goslarite (ZnSO4·7H2O): theory against experiment

Formation energy. Calculations give -1.122 eV/atom with GGA-PBE, -1.404 eV/atom with DFT-LDA, -1.196 eV/atom with r²SCAN+D3, -1.176 eV/atom with PBE0, -1.204 eV/atom with r²SCAN+rVV10, -1.053 eV/atom with BEEF-vdW, -1.173 eV/atom with vdW-DF3-opt2, -1.175 eV/atom with r²SCAN, -1.134 eV/atom with B3LYP, -1.195 eV/atom with r²SCAN+D4, -1.161 eV/atom with PBE+D3, -1.215 eV/atom with GGA-PBEsol, -1.079 eV/atom with revPBE+D3 and -1.004 eV/atom with RPBE. Measurements give -3077 kJ/mol for ZnSO4(H2O)7, or -1.181 eV/atom (formation enthalpy, orthorhombic), -3078.6 kJ/mol for ZnSO4(H2O)7, or -1.1818 eV/atom (formation enthalpy, rhombic, 298 K) and -3078.5 kJ/mol for ZnSO4(H2O)7, or -1.1817 eV/atom (formation enthalpy, goslarite, 298 K).